Calculated properties

GGA-PBEsol run on AlB2N3 (P63mc) finished: frequency of the lowest Γ-point optical mode (negative values denote imaginary frequencies) = 119.9 cm^-1, average κ_L at room temperature = 102.5 W/(m·K), κ_ph(300 K) perpendicular to the c axis = 121.5 W/(m·K), lattice contribution to the c-axis thermal conductivity at room temperature = 64.42 W/(m·K), lattice thermal conductivity (κ_xx + κ_yy + κ_zz)/3 at room temperature with one isotope per element = 108.5 W/(m·K)